- glassy InGaZnO4, O atom (bonded to 2 Ga and 1 Zn; to 1 In, 1 Ga and 1 Zn without the defect; 1.69 Å from the defect) at an O vacancy (charge +2; the missing O was bonded to 1 Ga and 3 Zn; nearest metals Zn at 2.1 Å, Zn at 2.1 Å, Ga at 2.1 Å, Zn at 2.3 Å and Ga at 3.1 Å): HSE06 on r²SCAN geometries (remark: such values missed their lab check; a learned potential made the glass; the sign means little, as η is near 1) quadrupole coupling C_Q of ¹⁷O 4.81 MHz